Pt(CH3)2(CO)2 adsorbed on Si-terminated PtSi(011) (axes b < a < c) carrying 2.5 preadsorbed H per nm², 1.58 nm² cell
functional: rev-vdW-DF2
remark: it may split as it lands
nearest surface Si distance from adsorbate Pt: 2.36 Å
nearest surface Si distance from adsorbate C: 2.03 Å
length of the longest Pt-C bond within the adsorbed species: 2.18 Å
length of the longest C-O bond within the adsorbed species: 1.19 Å